Calculations on an excess Ca atom in non-crystalline Ga<sub>2</sub>O<sub>3</sub> (E<sub>F</sub> − E<sub>VBM</sub> = E<sub>g</sub>/2) with r2SCAN meta-GGA (remark: not checked against measurements; a learned potential made the glass) yield a stable charge state q of 2 e. Calculations on an excess Ir atom in non-crystalline ZrSiO<sub>4</sub> (E<sub>F</sub> − E<sub>VBM</sub> = E<sub>g</sub>/2) with r²SCAN+rVV10 on r²SCAN geometries (remark: not checked against measurements; a learned potential made the glass) yield a stable charge state q of 1 e. Calculations on Ga on Si's site at the perfect screw dislocation in Si (Fd-3m) (Burgers vector 1/2⟨110⟩, line along ⟨110⟩, core structure: glide set, reconstructed with a double period, one defect per 15.4 Å of line) with HSE06 on r²SCAN geometries (remark: not checked against measurements) yield a thermodynamically stable defect charge state at the core, midgap Fermi level of -1 e and a ground-state charge of the defect in bulk material away from the dislocation, E<sub>F</sub> at the middle of the band gap of -1 e. With PBEsol on r²SCAN geometries, we obtain for an excess Mo atom in non-crystalline ZrSiO<sub>4</sub> (E<sub>F</sub> − E<sub>VBM</sub> = E<sub>g</sub>/2) (remark: not checked against measurements; a learned potential made the glass; a higher charge may be more stable) a stable charge state q of 4 e. With HSE06 on r²SCAN geometries, we obtain for Cd substituting for In at the In core of a 30° Shockley partial in cubic InP (indium(III) phosphide) (F-43m) (Burgers vector 1/6⟨112⟩, line along ⟨110⟩, glide plane (111), core structure: glide set, with its core atoms paired along the line, one defect per 16.7 Å of line) (remark: not checked against measurements) a ground-state charge of the core-segregated defect, Fermi level 65% of the gap above the valence band edge of 1 e and an equilibrium charge state q in the bulk for E<sub>F</sub> = E<sub>VBM</sub> + 65% of E<sub>g</sub> of -1 e. Calculations on an extra Rh atom in hydrogenated amorphous silicon, with 10% H (Fermi level at mid-gap) with HSE06 on r²SCAN geometries (remark: not checked against measurements; a learned potential made the glass; no lower charge was tried) yield a stable charge state q of -1 e.